{"compound": "silylated α-cristobalite SiO₂(101) (OSiMe3 coverage 2.4 nm⁻², OH coverage 2.4 nm⁻²)", "system": "band of the Si-O stretch of O bonded to Hf and Si (mixed with the Hf-O stretch of O bonded to Hf and Si; one mode per cell) at the reacting site after the step O-H* + HfCl4 → O-HfCl3* + HCl, A_cell = 1.6 nm²", "method": "DFT (PBEsol)", "remark": "not checked against measurements; one of several forms of this termination; the product may have lower forms; rough, from few k-points", "infrared intensity (per cell, summed over both in-plane directions) [km/mol]": 2.3}